Simulation summary

r2SCAN run on CaCuO6Se2 [C2/c, monoclinic] finished: square root of the a-axis mean-square displacement of Se at 298 K = 0.109 Å, u_rms(Se) along b at 298 K = 0.086 Å, square root of the c-axis mean-square displacement (MSD) of Se at 298 K = 0.092 Å, square root of the a-axis mean-square displacement of O at 298 K = 0.136 Å, u_rms(O) along b at 298 K = 0.102 Å, square root of the c-axis mean-square displacement (MSD) of O at 298 K = 0.106 Å
r2SCAN+U run on O2V [Pnma, orthorhombic] finished: square root of the a-axis mean-square displacement of V at 298 K = 0.088 Å, u_rms(V) along b at 298 K = 0.065 Å, square root of the c-axis mean-square displacement (MSD) of V at 298 K = 0.072 Å, square root of the a-axis mean-square displacement of O at 298 K = 0.117 Å, u_rms(O) along b at 298 K = 0.094 Å, square root of the c-axis mean-square displacement (MSD) of O at 298 K = 0.099 Å
r2SCAN run on B2CoW2 [Immm, orthorhombic] finished: square root of the a-axis mean-square displacement of B at 298 K = 0.057 Å, u_rms(B) along b at 298 K = 0.065 Å, square root of the c-axis mean-square displacement (MSD) of B at 298 K = 0.066 Å
r2SCAN run on O5Sc2Se [P21/c, monoclinic] finished: square root of the a-axis mean-square displacement of O at 298 K = 0.093 Å, u_rms(O) along b at 298 K = 0.101 Å, square root of the c-axis mean-square displacement (MSD) of O at 298 K = 0.090 Å
r2SCAN run on PtSeSn [Pca21, orthorhombic] finished: square root of the a-axis mean-square displacement of Pt at 298 K = 0.065 Å, u_rms(Pt) along b at 298 K = 0.063 Å, square root of the c-axis mean-square displacement (MSD) of Pt at 298 K = 0.066 Å, square root of the a-axis mean-square displacement of Sn at 298 K = 0.070 Å, u_rms(Sn) along b at 298 K = 0.072 Å, square root of the c-axis mean-square displacement (MSD) of Sn at 298 K = 0.071 Å
r2SCAN run on CuMgO6Se2 [C2/m, monoclinic] finished: square root of the a-axis mean-square displacement of Cu at 298 K = 0.117 Å, u_rms(Cu) along b at 298 K = 0.075 Å, square root of the c-axis mean-square displacement (MSD) of Cu at 298 K = 0.085 Å, square root of the a-axis mean-square displacement of Mg at 298 K = 0.106 Å, u_rms(Mg) along b at 298 K = 0.100 Å, square root of the c-axis mean-square displacement (MSD) of Mg at 298 K = 0.089 Å
r2SCAN+U run on Cr2GaO6Sc [R3, rhombohedral] finished: square root of the c-axis mean-square displacement (MSD) of Sc at 298 K = 0.064 Å, rms thermal displacement of Sc atoms normal to the c axis at 298 K = 0.060 Å, square root of the c-axis mean-square displacement (MSD) of Ga at 298 K = 0.062 Å, rms thermal displacement of Ga atoms normal to the c axis at 298 K = 0.057 Å, square root of the c-axis mean-square displacement (MSD) of Cr at 298 K = 0.055 Å, rms thermal displacement of Cr atoms normal to the c axis at 298 K = 0.052 Å
r2SCAN+rVV10 run on ordered Sr0.2Ca0.8Te [I4/mmm, tetragonal] finished: square root of the c-axis mean-square displacement (MSD) of Sr at 298 K = 0.109 Å, rms thermal displacement of Sr atoms normal to the c axis at 298 K = 0.097 Å, square root of the c-axis mean-square displacement (MSD) of Ca at 298 K = 0.109 Å, rms thermal displacement of Ca atoms normal to the c axis at 298 K = 0.113 Å, square root of the c-axis mean-square displacement (MSD) of Te at 298 K = 0.100 Å, rms thermal displacement of Te atoms normal to the c axis at 298 K = 0.102 Å